Computed values

DFT-PBEsol run on 2H ε-GaSe, Pt substituting for Se (Pt_Se) (site 2 of 2), 1 out of 16 (remark: doubtful: it includes the strain energy of another functional's geometry) finished: ΔE_sub = 1.71 eV
DFT (r2SCAN) run on CoC4N6 (Pnnm), Fe substituting for Co, 1 in 4 (remark: doubtful: it includes the strain energy of another functional's geometry) finished: ΔE_sub = 0.77 eV
PET-MAD-S 1.6 (machine-learned potential) run on Ba2CuGa7 (Cmm2), Al substituting for Ga (site 2 of 5), 1 in 21 finished: ΔE_sub = 0.36 eV
MACE-MPA-0 (machine-learned potential) run on GeS2 (I-42d), Ru substituting for Ge, 1 in 10 finished: ΔE_sub = 1.42 eV
DFT-PBEsol run on monoclinic PdTe5 (palladium telluride) (P2/m, No. 10), Pb substituting for Pd (Pb_Pd), 1 out of 4 finished: ΔE_sub = 1.10 eV
optB88-vdW run on orthorhombic Sr-Cu-In-Sn compound Sr2Cu3InSn4 (C222, No. 21), Y substituting for Sr (Y_Sr), 1 out of 6 (remark: doubtful: it includes the strain energy of another functional's geometry) finished: ΔE_sub = 0.57 eV
DFT (LDA) run on orthorhombic La2STe2 (Cmc21, No. 36), Bi substituting for Te (Bi_Te) (10-fold site), 1 out of 12 (remark: doubtful: it includes the strain energy of another functional's geometry) finished: ΔE_sub = 2.17 eV
hybrid DFT (HSE06) run on cubic Mg-Y-Cu compound MgYCu2 (Fm-3m, No. 225), Ti substituting for Y (Ti_Y), 1 out of 8 finished: ΔE_sub = 0.59 eV
vdW-DF-C09 run on orthorhombic LaCuHf2N4 (lanthanum copper hafnium nitride) (Cmcm, No. 63), Ba substituting for La (Ba_La), 1 out of 6 (remark: doubtful: it includes the strain energy of another functional's geometry) finished: ΔE_sub = 2.39 eV
r²SCAN+SOC run on tetragonal Pt-Pd compound Pt2Pd3 (I4/mmm, No. 139), Li substituting for Pd (Li_Pd) (next to 8 Pd and 4 Pt), 1 out of 15 (remark: doubtful: it includes the strain energy of another functional's geometry) finished: ΔE_sub = -1.17 eV
vdW-DF-cx run on monoclinic Y2ScIn3Se6 (yttrium scandium indium selenide) (C2/m, No. 12), Pb substituting for In (Pb_In) (site 2 of 2), 1 out of 12 (remark: doubtful: it includes the strain energy of another functional's geometry) finished: ΔE_sub = 0.95 eV
optB88-vdW run on monoclinic CuAuF5 (copper gold fluoride) (C2/c, No. 15), Li substituting for Cu (Li_Cu), 1 out of 4 (remark: doubtful: it includes the strain energy of another functional's geometry) finished: ΔE_sub = -2.70 eV
hybrid DFT (HSE06) run on orthorhombic Mg3CdSn2O8 (magnesium cadmium tin oxide) (Imm2, No. 44), Cl substituting for O (Cl_O) (next to 1 Cd, 2 Mg and 1 Sn), 1 out of 16 (remark: doubtful: it includes the strain energy of another functional's geometry) finished: ΔE_sub = 3.43 eV
PET-OMat-S (machine-learned potential) run on tetragonal In4BiTe2 (indium bismuth telluride) (I41/amd, No. 141), P substituting for Te (P_Te), 1 out of 8 finished: ΔE_sub = 0.76 eV
hybrid DFT (HSE06) run on monoclinic Hf3Pt4Si4 (hafnium platinum silicide) (C2/m, No. 12), Ge substituting for Si (Ge_Si) (next to 3 Hf and 6 Pt), 1 out of 12 finished: ΔE_sub = 0.74 eV
PBEsol+D3(BJ) run on orthorhombic AgAlSnSe4 (silver aluminum tin selenide) (Imma, No. 74), Hg substituting for Al (Hg_Al), 1 out of 4 (remark: doubtful: it includes the strain energy of another functional's geometry) finished: ΔE_sub = 2.47 eV
hybrid DFT (HSE06) run on orthorhombic CdHg2Zn2Se5 (cadmium mercury zinc selenide) (F222, No. 22), As substituting for Se (As_Se) (next to 2 Hg and 2 Zn), 1 out of 15 (remark: doubtful: it includes the strain energy of another functional's geometry) finished: ΔE_sub = 1.98 eV
DFT (r2SCAN) run on tetragonal CaAu2Ge2 (calcium gold germanide) (I4/mmm, No. 139), Al substituting for Ge (Al_Ge), 1 out of 10 finished: ΔE_sub = -0.49 eV
DFT-PBEsol run on monoclinic ScVO4 (scandium vanadium oxide) (C2/c, No. 15), Ge substituting for vanadium (Ge_V), 1 out of 4 finished: ΔE_sub = 4.27 eV
PBEsol+D3 run on BaCaZnSb2 (Cmc21), Te substituting for Sb (8-fold site), 1 in 12 (remark: doubtful: it includes the strain energy of another functional's geometry) finished: ΔE_sub = -0.41 eV
rVV10 run on trigonal NbSn3S8 (niobium tin sulfide) (P3m1, No. 156), Br substituting for S (Br_S) (site 3 of 8), 1 out of 24 (remark: doubtful: the cells may differ in a second way, such as a distortion that only some of them made, so their differences needn't come from the stated change) finished: ΔE_sub = -0.09 eV
hybrid DFT (HSE06) run on α-Gd2S3, Se substituting for S (Se_S) (site 3 of 3), 1 out of 24 (remark: doubtful: it includes the strain energy of another functional's geometry) finished: ΔE_sub = 0.46 eV
DFT (r2SCAN) run on monoclinic MgPb5SSe5 (P2/m, No. 10), P substituting for Se (P_Se) (next to 6 Pb), 1 out of 10 finished: ΔE_sub = 1.82 eV
PET-OMat-S (machine-learned potential) run on L12 PdCu3 (Pm-3m), Co substituting for Pd, 1 in 8 finished: ΔE_sub = 1.23 eV
MACE-MPA-0 (machine-learned potential) run on tetragonal Fe2GeSi (P4/mmm, No. 123), Sb substituting for Si (Sb_Si), 1 out of 8 finished: ΔE_sub = 2.98 eV
MACE-MPA-0 (machine-learned potential) run on trigonal TiPdGe (titanium palladium germanide) (P31m, No. 157), Mn substituting for Ti (Mn_Ti), 1 out of 9 finished: ΔE_sub = 1.19 eV
hybrid DFT (HSE06) run on Mg2Pd3Cu3 (Pmmm), Ag substituting for Cu (next to 4 Cu, 4 Mg and 4 Pd), 1 in 12 (remark: doubtful: it includes the strain energy of another functional's geometry) finished: ΔE_sub = -0.06 eV
DFT-PBEsol run on tetragonal Mg-Rh-In compound MgRh3In2 (P4/mmm, No. 123), Cd substituting for In (Cd_In), 1 out of 8 finished: ΔE_sub = 0.77 eV
DFT-PBEsol run on orthorhombic ZrGe2Si3N8 (Imm2, No. 44), As substituting for N (As_N) (next to 1 Ge and 3 Si), 1 out of 16 finished: ΔE_sub = 3.68 eV
DFT-PBEsol run on Pb5Zn5Se8Te2 (P1), As substituting for Se (site 8 of 8), 1 in 16 (remark: doubtful: it relaxed to a cell whose proportions differ from the given one's by over 8%) finished: ΔE_sub = 1.60 eV
hybrid DFT (HSE06) run on trigonal GeBi4Te7 (P-3m1, No. 164), Cd substituting for Bi (Cd_Bi) (site 2 of 2), 1 out of 12 (remark: doubtful: it includes the strain energy of another functional's geometry) finished: ΔE_sub = 0.42 eV
DFT (LDA) run on monoclinic Ge7C5 (Cm, No. 8), Al substituting for Ge (Al_Ge) (site 5 of 7), 1 out of 21 (remark: doubtful: it includes the strain energy of another functional's geometry) finished: ΔE_sub = -0.74 eV